[rev-vdW-DF2] Ir(hfac)(CO)2 adsorbed on Ir(211) precovered with 7.7 NH per nm², 1.82 nm² cell, hfac: hexafluoroacetylacetonate (remark: an adsorbed state may be short-lived; it may split as it lands): shortest bond between an Ir atom of the adsorbate and an Ir atom of the surface = 2.74 Å, d_min(C–Ir), adsorbate C to surface Ir = 1.94 Å, max. Ir-C bond length (adsorbate) = 2.08 Å, max. C-O bond length (adsorbate) = 1.28 Å, max. Ir-O bond length (adsorbate) = 2.10 Å, longest C–C bond in the adsorbed species = 1.53 Å